Al(CH3CH(CH2)CH3)Cp adsorbed on Al/Cu-terminated θ-CuAl2(101) by rev-vdW-DF2 (remark: this method missed its lab check) → formation energy (against Al(s), CH4(g) and H2(g)) 7.31 eV
gaseous AsH2(NHMe), name: (methylamino)arsine by binary-encounter-Bethe (BEB) theory on Hartree-Fock orbitals with an ωB97M-V threshold (remark: not checked against measurements) → total electron-impact ionization cross section at 10 eV 0.130 Å²